r2SCAN predicts that a tantalum atom occupying a niobium lattice site (TaNb) in tetragonal Hf2NbSb [P4/mmm] (25% Ta-doped) has a density of states within about 0.4 eV of the Fermi level of 0.613 states/eV per atom.
PBEsol predicts that triclinic ZnGa4Al5 [P-1] has a density of states within about 0.4 eV of the Fermi level of 0.364 states/eV per atom.
AM05 gives Nb3Si2 [P4/mbm] a density of states within about 0.4 eV of the Fermi level of 0.602 states/eV per atom.
r2SCAN+rVV10 predicts that Mn3Ir2Pt10Ga [P4mm] (middle pair) has a density of states within about 0.4 eV of the Fermi level of 0.716 states/eV per atom, a spin polarisation near the Fermi level of 24.89 %, a net spin moment of the cell of 12.55 μB and a largest spin moment on one atom of 4.128 μB.
PBEsol predicts that the (11-20) surface plane of hexagonal ScSe [P63/mmc] (3.7-Å-thick slab) has a density of states within about 0.4 eV of the Fermi level of 0.735 states/eV per atom.
PBEsol gives a lithium atom occupying an aluminum lattice site (LiAl) in cubic WAl12 [Im-3] (1 in every 48 substituted) a density of states within about 0.4 eV of the Fermi level of 0.380 states/eV per atom.
PBEsol gives orthorhombic CaCu2O3 [Pmmn] a density of states within about 0.4 eV of the Fermi level of 0.281 states/eV per atom.
r2SCAN+SOC predicts that monoclinic Ge3C4 [Cm] has a density of states within about 0.4 eV of the Fermi level of 0.157 states/eV per atom.
r2SCAN+rVV10 predicts that tetragonal MnPd14Cu [P4/mmm] has a density of states within about 0.4 eV of the Fermi level of 1.147 states/eV per atom, a spin polarisation near the Fermi level of -13.92 % and a largest spin moment on one atom of 4.236 μB.
BEEF-vdW predicts that a neutral silicon interstitial (Si_i) in monoclinic Ba3Ga4Si2 [C2/m] (calculated in a cell of 27 atoms) has a density of states within about 0.4 eV of the Fermi level of 0.438 states/eV per atom.
r2SCAN gives a selenium atom occupying a phosphorus lattice site (SeP) in rhombohedral La8P3NS3 [R-3m] (1 in every 6 substituted) a density of states within about 0.4 eV of the Fermi level of 0.604 states/eV per atom.
PBEsol predicts that orthorhombic Ta4WMo3 [Pmmm] has a density of states within about 0.4 eV of the Fermi level of 0.759 states/eV per atom.
PBEsol gives neutral carbon in an interstitial position (C_i) in rhombohedral Ti3Mo3Al2 [R32] (calculated in a cell of 32 atoms) a density of states within about 0.4 eV of the Fermi level of 1.002 states/eV per atom.
PBEsol predicts that an iridium atom occupying an aluminum lattice site (IrAl) in Ti2AlC MAX phase (12.5% Ir-doped) has a density of states within about 0.4 eV of the Fermi level of 0.534 states/eV per atom.
r2SCAN gives a neutral vacancy on the titanium sublattice (VTi) in cubic Ti3Te [Pm-3n] (calculated in a cell of 32 atoms) a density of states within about 0.4 eV of the Fermi level of 1.207 states/eV per atom.
PBEsol predicts that a neutral silver interstitial (Ag_i) in tetragonal Ag9ZnIn2 [P4/mmm] (calculated in a cell of 24 atoms) has a density of states within about 0.4 eV of the Fermi level of 0.272 states/eV per atom.
LDA gives a hafnium atom occupying a scandium lattice site (HfSc) in trigonal CaScPt2Ga2 [P-3m1] (1 in every 6 substituted) a density of states within about 0.4 eV of the Fermi level of 0.583 states/eV per atom.
LDA gives monoclinic Mg3IrZn8 [Cm] a density of states within about 0.4 eV of the Fermi level of 0.217 states/eV per atom.
BEEF-vdW predicts that tetragonal Ba2AuGa3Al4 [P-4m2] has a density of states within about 0.4 eV of the Fermi level of 0.371 states/eV per atom.
PBEsol gives a gold atom occupying a copper lattice site (AuCu) (site 5 of 5) in monoclinic AgCu7 [P2/m] (1 in every 28 substituted) a density of states within about 0.4 eV of the Fermi level of 0.294 states/eV per atom.
SG4 gives SrLa2AlO [P2/m] a density of states within about 0.4 eV of the Fermi level of 0.567 states/eV per atom.
HSE06+D3(BJ) gives trigonal Hf3S3Se2Te [P3m1] (remark: doubtful) a density of states within about 0.4 eV of the Fermi level of 0.123 states/eV per atom.
SOGGA predicts that a copper atom occupying a nickel lattice site (Cu_Ni) in monoclinic V2NiSi2 [C2/m] (1 in every 6 substituted) has a density of states within about 0.4 eV of the Fermi level of 0.672 states/eV per atom.
r2SCAN-L predicts that tetragonal MoSn2 [I4/mcm] has a density of states within about 0.4 eV of the Fermi level of 0.476 states/eV per atom.